DFT results

| formula | space group | theory | wavenumber of the highest-lying longitudinal polar phonon [cm-1] |
|---|---|---|---|
| Ba3Sr2Si2N6 | C2/c | r2SCAN meta-GGA | 853 |
| NbO2 | P21/c | PBEsol+U | 725 |
| MnO2 | P42/m | r2SCAN+U and HSE06 | 800 |
| AgLaBaSe3 | Cmcm | r2SCAN and r2SCAN+rVV10 | 198 |
| MnNiO2F2 | P2/c | r2SCAN+U and HSE06 | 749 |
| beta-VO5P | - | r2SCAN meta-GGA | 1199 |
| Ba2OI2 | Ibam | r2SCAN and r2SCAN+rVV10 | 383 |
| TiIn2CaO6 | R3 | r2SCAN meta-GGA | 675 |
| Cu3K3P2 | R-3m | r2SCAN meta-GGA | 384 |
| I2O5 | P21/c | r2SCAN meta-GGA | 852 |
| WO3 | P21/c | r2SCAN meta-GGA | 1018 |
| α-PbO2-type SnO2 | Pbcn | r2SCAN meta-GGA | 735 |